According to r2SCAN+D3(BJ), SnWMoS₆ (Cm, #8) ([010] axis strained uniaxially by +2%) has a strain energy per atom of 4.542 meV/atom and an axial stress under uniaxial loading (tensile positive) of 3.633 GPa.

According to r²SCAN, ordered In₀.₂₅Ga₀.₅Al₀.₂₅Sb (Amm2, #38) (-2% isotropic strain within the (100) plane) has a strain energy per atom of 8.422 meV/atom and a ⟨σ∥⟩ (tension positive) of -2.239 GPa.

At the PET-OMat-S (machine-learned potential) level, PdAuIn₂ (P-3m1, #164) (+3% isotropic strain within the (0001) plane) shows a strain energy per atom of 11.63 meV/atom and a ⟨σ∥⟩ (tension positive) of 2.742 GPa.

At the r²SCAN level, B3N2P (I-4m2) (+1.5% biaxial strain in the (110) plane) shows a strain energy per atom of 6.593 meV/atom and a ⟨σ∥⟩ (tension positive) of 9.382 GPa.

According to PET-MAD-S 1.6 (machine-learned potential), Ca2HfZrSbP3 (Pm) (-0.5% biaxial strain in the (001) plane) has a strain energy per atom of 0.496 meV/atom and a ⟨σ∥⟩ (tension positive) of -0.703 GPa.

At the GFN1-xTB (tight binding) level, ordered Ga₀.₇₅Al₀.₂₅P₀.₅As₀.₅ (R3m, #160) (+1% isotropic strain within the (11-20) plane) shows a strain energy per atom of 1.813 meV/atom and a ⟨σ∥⟩ (tension positive) of 1.262 GPa.

At the PET-OMat-S (machine-learned potential) level, L12 Pt₃Ag (Pm-3m, #221) ([110] axis strained uniaxially by +2%) shows a strain energy per atom of 2.794 meV/atom and an axial stress under uniaxial loading (tensile positive) of 2.649 GPa.

At the SevenNet-l3i5 (machine-learned potential) level, CaCu₂SiS₄ (I-42m, #121) ([100] axis strained uniaxially by +1.6%) shows a strain energy per atom of 0.589 meV/atom and an axial stress under uniaxial loading (tensile positive) of 0.612 GPa.

According to LDA, ordered Mg₀.₇₅Zn₀.₂₅O (Pmmm, #47) ([010] axis strained uniaxially by -3%) has a strain energy per atom of 7.700 meV/atom and an axial stress under uniaxial loading (tensile positive) of -9.252 GPa.

According to r2SCAN+SOC, antiperovskite Sr3SnO (Pm-3m) (+1.2% biaxial strain in the (001) plane) has a strain energy per atom of 2.536 meV/atom and a ⟨σ∥⟩ (tension positive) of 1.215 GPa.

According to r2SCAN+rVV10, Pb₂SnSTe₂ (P3m1, #156) (+1.6% isotropic strain within the (0001) plane) has a strain energy per atom of 3.384 meV/atom and a ⟨σ∥⟩ (tension positive) of 1.093 GPa.

At the r²SCAN level, MgCdHg₄Te₆ (P3m1, #156) (+1.5% isotropic strain within the (0001) plane) shows a strain energy per atom of 3.453 meV/atom and a ⟨σ∥⟩ (tension positive) of 0.974 GPa.

According to PET-OMAD-S (machine-learned potential), MgZnO2 (P4/nmm) (+3% uniaxial strain along [100]) has a strain energy per atom of 6.296 meV/atom and an axial stress under uniaxial loading (tensile positive) of 6.689 GPa.

According to PET-OMat-S+D3(BJ) (machine-learned potential), RuAsP (Pmn2₁, #31) (+3% equibiaxial strain in (001), other strain components zero) has a strain energy per atom of 33.66 meV/atom and a ⟨σ∥⟩ (tension positive) of 10.86 GPa.

According to LDA+U, TiO₂ (titanium dioxide) (Pna2₁, #33) ([010] axis strained uniaxially by +2%) has a strain energy per atom of 0.939 meV/atom and an axial stress under uniaxial loading (tensile positive) of 0.631 GPa.

At the CHGNet 0.3.0 (machine-learned potential) level, rock-salt lanthanum monoxide (-1.5% isotropic strain within the (001) plane) shows a strain energy per atom of 1.586 meV/atom and a ⟨σ∥⟩ (tension positive) of -0.997 GPa.

According to HSE, ordered Sn₀.₆Ge₀.₂Si₀.₂ (R3m, #160) (+3.6% [1-100]/[0001] shear strain) has a strain energy per atom of 3.794 meV/atom and a shearing stress (τ) of 1.136 GPa.

According to vdW-DF-C09, LiLa2AuO2Se2 (P-4m2) (+2.4% biaxial strain in the (001) plane, other dimensions held) has a strain energy per atom of 13.02 meV/atom and a ⟨σ∥⟩ (tension positive) of 4.280 GPa.

At the PET-OMat-S (machine-learned potential) level, Cd₅Sn₃Se₈ (R-3m, #166) (-1.5% isotropic strain within the (0001) plane) shows a strain energy per atom of 2.830 meV/atom and a ⟨σ∥⟩ (tension positive) of -1.210 GPa.

At the r2SCAN+rVV10 level, SrTa₂S₅O (Cm, #8) ([001] axis strained uniaxially by +2%) shows a strain energy per atom of 0.979 meV/atom and an axial stress under uniaxial loading (tensile positive) of 0.734 GPa.

According to MEAM (force field), CoPd₃ (P4/mmm, #123) (-1% isotropic strain within the (001) plane) has a strain energy per atom of 2.329 meV/atom and a ⟨σ∥⟩ (tension positive) of -2.750 GPa.

At the WC level, MgCN₂ (magnesium cyanamide) (R-3m, #166) (+2% isotropic strain within the (0001) plane) shows a strain energy per atom of 4.124 meV/atom and a ⟨σ∥⟩ (tension positive) of 3.188 GPa.

According to GGA-PBEsol, TlInSeCl₆ (I-4, #82) (under uniaxial strain of -2.4% in the [001] direction, other dimensions fixed) has a strain energy per atom of 1.408 meV/atom and an axial stress under uniaxial loading (tensile positive) of -0.761 GPa.

At the r2SCAN+rVV10 level, YTeBr (Pmmn, #59) (+2% equibiaxial strain in (001), other strain components zero) shows a strain energy per atom of 7.592 meV/atom and a ⟨σ∥⟩ (tension positive) of 1.692 GPa.

At the GGA-PBEsol level, ZrGeO₄ (zirconium germanate) (Cmmm, #65) ([100] axis strained uniaxially by -1.5%) shows a strain energy per atom of 2.702 meV/atom and an axial stress under uniaxial loading (tensile positive) of -5.078 GPa.

At the SevenNet-l3i5 (machine-learned potential) level, ordered Al₀.₅Sc₀.₅N (C2/m, #12) (+3% isotropic strain within the (100) plane) shows a strain energy per atom of 25.25 meV/atom and a ⟨σ∥⟩ (tension positive) of 12.40 GPa.

At the LDA level, AgCuCdSnSeS₃ (P1, #1) (-3% isotropic strain within the (010) plane) shows a strain energy per atom of 9.046 meV/atom and a ⟨σ∥⟩ (tension positive) of -2.108 GPa.

According to r²SCAN, CaIn₂O₄ (calcium indate) (Fd-3m, #227) (-3.6% isotropic strain within the (001) plane) has a strain energy per atom of 14.14 meV/atom and a ⟨σ∥⟩ (tension positive) of -4.567 GPa.

According to r2SCAN+SOC, Pd2In3 (P-3m1) (+1.2% uniaxial strain along [0001]) (remark: doubtful) has a strain energy per atom of 1.129 meV/atom.

According to PET-OMat-S (machine-learned potential), In₂AlNAs₂ (I-4m2, #119) (+1% equibiaxial strain in (001), other strain components zero) has a strain energy per atom of 2.207 meV/atom and a ⟨σ∥⟩ (tension positive) of 1.532 GPa.

According to LDA, K4SeSO6 (P3m1) (-2% biaxial strain in the (0001) plane) has a strain energy per atom of 3.276 meV/atom and a ⟨σ∥⟩ (tension positive) of -1.542 GPa.

According to r²SCAN, ZnO (zinc oxide) (F-43m, #216) ([001] axis strained uniaxially by +3%) has a strain energy per atom of 2.116 meV/atom and an axial stress under uniaxial loading (tensile positive) of 1.877 GPa.